Calculated properties

crystal & symmetry & case & functional & remark & result \\
\hline
Co1 Ge1 Ti1 & P$\bar{6}$2m & - & DFT (PBEsol) & - & density of states within about 0.2 eV of the Fermi level 0.824 states/eV per atom; spin polarisation near the Fermi level 5.22 %; largest spin moment on one atom 0.117 μB \\
Ga1 Pu1 & I4/mmm & - & DFT-LDA & doubtful: it relaxed to a cell whose proportions differ from the given one's by over 8% & volume 19 Å³ per atom \\
La2RhNiB2N2 & P-4m2 & - & r2SCAN meta-GGA & - & volume 13 Å³ per atom \\
Co3 Ga2 Ge1 & Cmmm & treated as non-magnetic & BEEF-vdW & doubtful: it includes the strain energy of another functional's geometry & energy relative to the ferromagnetic start 37.78 meV per Co atom \\
Co4 Hf1 In4 Ni4 Zr3 & P$\bar{4}$3m & - & DFT-LDA & doubtful: it includes the strain energy of another functional's geometry & energy of formation -0.4 eV per atom \\
Ca2 Mg1 Ru2 & Immm & - & PET-OMat-S (machine-learned potential) & - & volume 22 Å³ per atom \\
B2 Cr1 V1 & Amm2 & under biaxial strain of +2.25% in the (001) plane & PET-OMAD-S (machine-learned potential) & - & energy relative to the unstrained cell 15.41 meV/atom; mean in-plane stress, positive in tension 12.36 GPa \\
Cd4SeSPo2 & Ama2 & - & DFT (PBEsol) & - & bulk modulus 44 GPa \\
In4 Sn1 Te4 & Pa$\bar{3}$ & - & HSE06 hybrid DFT & - & volume 35 Å³ per atom \\
Al1 Ga3 Zr4 & Pmm2 & - & DFT (PBEsol) & - & volume 19 Å³ per atom \\
Al2 In3 P5 & P4/mmm & - & DFT (PBEsol) & - & energy of formation 0.0 eV per atom \\
TaPt4S7Se3 & P3m1 & - & HSE06+D3(BJ) & doubtful: it includes the strain energy of another functional's geometry & energy of formation -0.6 eV per atom \\